DFT results

Na/Ge(100)-p(2×2) (single adatom, clean surface with buckled dimers) by transition-state theory on r2SCAN+rVV10 (remark: this method missed its lab check on barriers; it lies within the top layers, so is no ordinary adatom; may depend on the cell and k-mesh; only a scale, as the barrier is under 3 kT) -> Γ_hop per path in the easiest direction at 25 °C 3.4e+11 s⁻¹, Γ_hop per path in the easiest direction at 100 °C 4.8e+11 s⁻¹, Γ_hop per path in the easiest direction at 250 °C 7.1e+11 s⁻¹, Γ_hop per path in the easiest direction at 400 °C 8.8e+11 s⁻¹
cubic Y2O3, germanium replacing yttrium next to calcium replacing yttrium, charge +2, spin 1, on the Y site with 6 O at a mean 2.28 Å and the Y site with 6 O at a mean 2.28 Å, about C1 symmetry, nucleus: Ca with 6 O at 2.30 to 2.68 Å, part of the defect, 2.38 Å from the atom with the most spin by r2SCAN on HSE06 geometries -> CQ(⁴³Ca) -4.53 MHz, ∫(ρ↑ − ρ↓) dV over the atom's Voronoi cell -0.004 electrons
SiC [P63mc, #186], F on C's site at the Si core of the basal 90° Shockley partial, 4H polytype, Burgers vector 1/3⟨1-100⟩, line along ⟨11-20⟩, glide plane (0001), core structure: glide set, with the single-period reconstruction, one defect per 12.3 Å of line by HSE06 on r2SCAN geometries (remark: not checked against measurements) -> ε(0/-1) − E_VBM in the bulk 3.02 eV
otherwise H-covered Si(001)-2×1, band of the symmetric Ge-H stretch of GeH3 bonded to Ge (one mode per cell) at the reacting site after the step Ge2H6(g) → GeH3* + GeH3* (at the two atoms of one dimer (bare Si and bare Ge)), 2.4 nm² cell by PBEsol (remark: the product may have lower forms) -> harmonic frequency ω 2059 cm⁻¹
H interstitial in an amorphous In-Al mixed oxide (In:Al = 2:1 by moles of metal), total charge -1, hydroxyl O with neighbours Al (1.80 Å) and In (2.20 Å), 1.54 Å between H and the next O by r²SCAN (remark: a learned potential made the glass; this method's wavenumbers just missed their lab check) -> ω(O-H), harmonic stretch 2889 cm⁻¹, O-H bond length 1.003 Å, H Bader charge 0.62 e
Ru [P63/mmc, #194], randomly placed Sn atoms on Ru sites, N_defects/N_sites = 3.1/100 by r2SCAN on PBEsol geometries -> N(EF) 0.77 states/(eV atom)
reaction Al(CH3)2Cl* → Al(CH3)Cl* + CH3* on Al/Ni-terminated NiAl(110) precovered with 3.0 Me-amd per nm², 1.64 nm² cell, Me-amd: N,N'-dimethylacetamidinate by rev-vdW-DF2 (remark: this method missed its lab check on clean surfaces' barriers) -> barrier height from the adsorbed reactant to the transition state 0.77 eV
(10-10) surface of AlN with one OH bonded to each outermost aluminum atom and one H to each outermost nitrogen atom, etch step *Al + *NH2 + HCl(g) → *Al-Cl + NH3(g) (HCl turning NH2 into NH3; once the site has reacted with 1 HCl), simulation cell of 0.93 nm² by r2SCAN+rVV10 (remark: the path doesn't form the gaseous product; the surface is metastable, as it has a lower form) -> barrier ZPE correction (referenced to the adsorbed initial state) -0.09 eV, zero-point energy correction to the TS energy with respect to the isolated reactants -0.04 eV
low quartz (SiO2), zirconium replacing silicon next to nitrogen replacing oxygen, charge +2, spin 1/2, about C1 symmetry, nucleus: N with 1 O at 1.32 Å, 1 Si at 1.79 Å and 1 Zr at 2.17 Å, part of the defect and with the most spin by DD-PBE0 on HSE06 geometries -> a_iso(¹⁴N) 37.8 MHz, ¹⁴N anisotropic hyperfine constant b (A∥ = a + 2b) 33.4 MHz, quadrupolar coupling constant CQ for nitrogen-14 -5.73 MHz, ∫(ρ↑ − ρ↓) dV over the atom's Voronoi cell 0.649 electrons
intergranular diffusion of O along the Σ5 (210)[001] symmetrical tilt boundary in fcc Cu by RPBE (remark: the same calculation in r2SCAN missed its lab check) -> relative stability of substitutional O (energy above the lowest-energy O state there) 0.21 eV, energy difference between interstitial O and the most stable state of O there 0.00 eV
IrSi [Pnma, #62], titanium diffusion via vacancies, Ir-site species + V_Ir pair, cell setting with b < a < c by optB86b-vdW on r2SCAN geometries (remark: not checked against measurements) -> solute–vacancy binding energy (positive = attractive) 0.23 eV
gas-phase dissociation WCl5(NHtBu) → WCl4(NHtBu) + Cl by B2GP-PLYP-D3(BJ)//ωB97X-D3(BJ) (remark: not checked against measurements) -> D_0 2.20 eV
Ni [Fm-3m, #225], free-standing 0.61 nm diameter [110] nanowire, 7-atom repeat unit by r2SCAN on rescaled PBEsol geometries (remark: this method missed its lab check on elements' work functions) -> workfunction ϕ 4.50 eV
the aqueous equilibrium [TeO(OH)5]⁻ + C4H6O6 ⇌ [Te(C4H3O6)(OH)4]⁻ + 2 H2O, ligand, in any protonation state: L-tartrate by LC-ωPBE-D3(BJ)/SMD//B3LYP-D4 with no outer waters (remark: not checked against measurements, and ωB97M-V/SMD's mean absolute error on binding constants is 9.3 log units) -> logarithmic equilibrium constant log K at 25 °C 9.8
conversion of surface-bound Rh(N,N′-dimethylacetamidinato)(CO)2 into Rh(CH3NC(CH3)NCH2)(CO)2* and an adsorbed H atom on a (111) rhodium surface with 23.5 coadsorbed B atoms per nm², 1.57 nm² cell, Me-amd: N,N'-dimethylacetamidinate by rev-vdW-DF2 (remark: this method missed its lab check on clean surfaces' barriers; the surface itself rearranges; the layer rearranges into a lower form than its reference; an adsorbed state may be short-lived; the layer has a lower arrangement that the search missed; the search may have missed a lower arrangement of the layer) -> reverse Ea relative to isolated adsorbed products 1.53 eV
amorphous indium-gallium oxide (2:1 In:Ga), In atom (bonded to 5 O; 3.19 Å from the defect) at an O vacancy with one H 4.1 Å away (charge -1; as H on metal; the missing O was bonded to 1 In and 2 Ga; the metals nearest to the vacant site are In at 1.6 Å, In at 1.6 Å, In at 2.9 Å, In at 3.2 Å and Ga at 3.5 Å) by r²SCAN (remark: not checked against measurements; a learned potential made the glass; metals trap two of the electrons, and in HSE06 such forms are almost never as stable as charge +1; without the cell's charged background, about 0.2 eV higher per unit of positive charge; with the core hole its sign may differ) -> In 1s BE shift (initial state only) vs. mean In BE of the defect-free film 0.02 eV, change in the atom's initial-state In 1s binding energy on introducing the defect -0.12 eV
Al2O3 (amorphous, bare surface), B atom (bonded to 3 Cl, and to O of the surface) of intact adsorbed BCl3, coverage = 0.90/nm2 by PBEsol ΔSCF on r2SCAN+rVV10 geometries (remark: its lab check passed, but had no case like this; one small patch, and a learned potential made the glass; at best metastable, as a reacted form is lower; a bond of the surface opens) -> B 1s core ionization energy (relative to the vacuum level of the surface with no adsorbate, calibrated using one experimental peak) 199.15 eV
wurtzite BeO, interstitial boron atom, [defect] = 1×10²⁰ cm⁻³, q = +3, ignoring scattering from mobile carriers by PBEsol (partly with r2SCAN force constants) + T-matrix and Boltzmann transport (remark: the same calculation in r2SCAN missed its lab check on dopants that give free carriers; the defect's scattering is probably a little low) -> lattice thermal conductivity perpendicular to the c axis at 300 K 158 W m-1 K-1, lattice thermal conductivity along the c axis at 300 K 152 W m-1 K-1
the product complex of the gas-phase protolysis Cu(P(CH3)3)Cp + N2H4 → Cu(P(CH3)3)(NH2NH) + CpH, singlet by ωB97M-V//ωB97X-D3(BJ) (remark: not checked against measurements) -> relative enthalpy at 298 K (vs. separated reactants) 72.9 kJ/mol
amorphous InGaZnO4, one N2 molecule, at one cell's bottleneck, centred 0.66 Å from the nearest atom of the undisturbed glass, closest contact N to Zn 2.24 Å, at the transition state by r2SCAN+rVV10 (remark: a learned potential made the glass; bonds of the glass change; one of the path's saddles is unconfirmed, so the barrier may be too low; a lower path may be missing) -> highest harmonic vibrational wavenumber of the guest in the rigid glass 2390 cm⁻¹, 2nd highest guest harmonic frequency in the frozen-host approximation 300 cm⁻¹, ω_harm of the guest (3rd highest mode, fixed host) 230 cm⁻¹, 4th highest harmonic frequency of the guest (host atoms fixed) 190 cm⁻¹, 5th highest harmonic frequency of the guest (host atoms fixed) 170 cm⁻¹
V_Si near the interface of SiO2 on the polar faces of 4H-SiC, model 3, 5.8 Å from interface 1 toward the 4H-SiC bulk, Si face (0001) of 4H-SiC in contact with SiO2, C-coordinated site, CN = 4 by HSE06 (remark: one site in one model; the defect moves or rebonds away from this site; includes a wider rearrangement of the stack; this method missed its lab check) -> position of the +2/+1 charge transition level relative to the valence-band maximum of 4H-SiC 1.34 eV, depth of the +2/+1 charge transition level below the conduction band edge of 4H-SiC 1.80 eV, +2/+1 CTL referenced to the VBM of amorphous SiO2 3.78 eV, EC − Et (+2/+1, a-SiO2) 3.69 eV, position of the +1/0 charge transition level relative to the valence-band maximum of 4H-SiC 2.06 eV, depth of the +1/0 charge transition level below the conduction band edge of 4H-SiC 1.08 eV
a-ZrSiO4, reaction Si-O + NH3 → Si-NH2 + H-O of one molecule with one Si-O bond, single site picked for low TS energy, d(Si–O) = 1.67 Å, attacked Si coordination 4 O, leaving O coordination 1 Si + 2 Zr, angles to the bond at that O = 98°, 105° by rev-vdW-DF2 on r2SCAN+rVV10 geometries (remark: not checked against measurements; a learned potential made the glass; other bonds change too; the search is unsure in glasses with a metal) -> energy of the unreacted molecule adjacent to the bond vs. the isolated molecule and guest-free glass -1.08 eV
wurtzite GaN [P63mc, #186], iridium replacing gallium, q = 0, S = 1, approx. Cs point group by PBEsol on HSE06 geometries -> total net spin on gallium atoms 0.18 electrons, total net spin on iridium atoms 1.10 electrons, total net spin on nitrogen atoms 0.73 electrons
gaseous Y(vinyl)3, name: trivinylyttrium by ωB97M-V//ωB97X-D3(BJ) -> contribution of yttrium 5s atomic orbitals to the molecular orbital holding the excess electron in the relaxed anion 37 %, contribution of yttrium 4d atomic orbitals to the molecular orbital holding the excess electron in the relaxed anion 31 %, contribution of carbon 2p atomic orbitals to the molecular orbital holding the excess electron in the relaxed anion 4 %, fraction of the relaxed anion's excess-electron orbital outside the occupied free-atom shells 26 %, rms radius of the added electron's orbital at the anion equilibrium geometry 2.6 Å